| Compound | Space group | Case | Functional | Bulk modulus K [GPa] |
|---|---|---|---|---|
| TiNb2CoCu6 | P4mm | - | PET-OMat-S (machine-learned potential) | 151 |
| RbInAsH | P6_3mc | - | hybrid DFT (HSE06) | 29 |
| Pd3Zn | Cmmm | on the lattice of Pd3Au | DFT-PBEsol | 130 |
| TaMnPd6 | P4/mmm | - | MACE-MPA-0 (machine-learned potential) | 189 |
| SbGaCl6 | R-3 | - | SevenNet-0 (machine-learned potential) | 16 |
| RuCrP2 | Pmc2_1 | - | SevenNet-0 (machine-learned potential) | 144 |
| Ni3Te4 | R-3m | - | DFT-PBEsol | 80 |
| ordered Sr0.75Ca0.25S | P4/mmm | - | PET-OMat-S+D3(BJ) (machine-learned potential) | 53 |
| Ti4PbSiC2 | P-6m2 | - | hybrid DFT (HSE06) | 159 |
| VFeCoRh | Pmmm | - | DFT-PBEsol | 244 |
| Mg2ZrTiPd4Bi4 | I-4 | - | SevenNet-l3i5 (machine-learned potential) | 83 |
| V3Mo2 | R-3m | - | DFT-PBEsol | 231 |